First-principles data

fluorinated monoclinic HfO2(-111), with 18.3 F per nm², ligand transfer F* + SnCl4 → Cl* + SnFCl3, which hands Cl to a top Hf atom (originally bonded to 5 F and 3 O), 1.31 nm² cell | ωB97M-V//r²SCAN+rVV10 (remark: r2SCAN+rVV10 missed its lab check on barriers; a higher saddle may lie on the way; a lower path may exist; a more strongly bound state lies off this path; the saddle may be that of another motion; the starting site has a lower form; the surface is metastable, as it has a lower form) | max_(i<j) (Ej − Ei) along the reaction path, including desorption 1.34 eV
hydroxylated cubic bixbyite In₂O₃(111) with 3.4 bridging OH groups per nm², reaction O-H* + InEt2(hmds) → O-InEt2* + SiMe3(NHSiMe3) (first ligand exchange; hmds = bis(trimethylsilyl)amido), 1.78 nm² surface cell | RPBE//r²SCAN+rVV10 (remark: r2SCAN+rVV10 missed its lab check on barriers; the path ends above the lowest product, and the step's own rise may be far lower) | ΔE‡_overall, largest rise from any state to a subsequent one, desorption step included 0.59 eV